DFT results

Task: estimate the PBEsol on HSE06 geometries result for Fe_Al in α-Al2O3 (charge 0, spin 5/2, about C3 symmetry, nucleus: Al with 6 O at 1.85 to 1.97 Å, 2.82 Å from the atom with the most spin, mean of 3 alike) (remark: the isotropic part lacks core polarization).
Answer: ²⁷Al isotropic hyperfine coupling constant 1.06 MHz and axial part b of the aluminum-27 hyperfine interaction (A∥ = A_iso + 2b) 0.84 MHz

Task: estimate the DFT-HSE06 result for V_N-V_Al in AlN (charge -1, spin 1/2, about Cs symmetry, nucleus: Al with 4 N at 1.87 to 1.93 Å, 5.05 Å from the atom with the most spin, mean of 2 alike) (remark: the isotropic part lacks core polarization).
Answer: ²⁷Al isotropic hyperfine coupling constant 6.31 MHz and axial part b of the aluminum-27 hyperfine interaction (A∥ = A_iso + 2b) 0.78 MHz

Q: What does r2SCAN on HSE06 geometries give for In_Si-Al_Si in Si (charge -1, spin 1/2, about C3v symmetry, nucleus: Al with 3 Si at 2.39 to 2.40 Å and 1 In at 2.71 Å, part of the defect and with the most spin) (remark: the isotropic part lacks core polarization)?
A: The ²⁷Al isotropic hyperfine coupling constant is 60.9 MHz and the axial part b of the aluminum-27 hyperfine interaction (A∥ = A_iso + 2b) is 31.0 MHz.

Task: estimate the DD-PBE0 on HSE06 geometries result for N_O-Al_Hf in monoclinic HfO2 (charge +3, spin 1/2, on the O site with 3 Hf at a mean 2.08 Å, about C1 symmetry, nucleus: Al with 4 O at 1.81 to 1.89 Å and 1 N at 1.92 Å, part of the defect, 1.92 Å from the atom with the most spin) (remark: the isotropic part lacks core polarization).
Answer: ²⁷Al isotropic hyperfine coupling constant 17.6 MHz and axial part b of the aluminum-27 hyperfine interaction (A∥ = A_iso + 2b) 4.01 MHz

Q: What does DD-PBE0 on HSE06 geometries give for F_i-Al_Si in alpha-quartz SiO2 (charge -1, spin 1/2, about C1 symmetry, nucleus: Al with 4 O at 1.70 to 1.83 Å, part of the defect, 1.83 Å from the atom with the most spin) (remark: the isotropic part lacks core polarization)?
A: The ²⁷Al isotropic hyperfine coupling constant is -10.8 MHz and the axial part b of the aluminum-27 hyperfine interaction (A∥ = A_iso + 2b) is 1.73 MHz.

Q: What does PBEsol on HSE06 geometries give for Al on Zr's site in monoclinic ZrO2 (space group P21/c) (charge 0, spin 1/2, about C1 symmetry, nucleus: Al with 6 O at 1.86 to 2.11 Å, part of the defect, 2.11 Å from the atom with the most spin) (remark: a lower, rearranged state exists; the isotropic part lacks core polarization)?
A: The ²⁷Al isotropic hyperfine coupling constant is -15.8 MHz and the axial part b of the aluminum-27 hyperfine interaction (A∥ = A_iso + 2b) is 0.52 MHz.

Q: What does r2SCAN on HSE06 geometries give for V_O-Al_Ti in rutile TiO2 (charge 0, spin 1/2, about C1 symmetry, nucleus: Al with 5 O at 1.76 to 1.95 Å, part of the defect, 2.87 Å from the atom with the most spin) (remark: the isotropic part lacks core polarization)?
A: The ²⁷Al isotropic hyperfine coupling constant is 14.6 MHz and the axial part b of the aluminum-27 hyperfine interaction (A∥ = A_iso + 2b) is 0.37 MHz.

Q: What does r2SCAN on HSE06 geometries give for Al_La in A-type La2O3 (charge -1, spin 1/2, about Cs symmetry, nucleus: Al with 4 O at 1.79 to 1.81 Å, part of the defect, 3.92 Å from the atom with the most spin) (remark: the cell is far too small for this state; the isotropic part lacks core polarization)?
A: The ²⁷Al isotropic hyperfine coupling constant is 14.7 MHz and the axial part b of the aluminum-27 hyperfine interaction (A∥ = A_iso + 2b) is 0.41 MHz.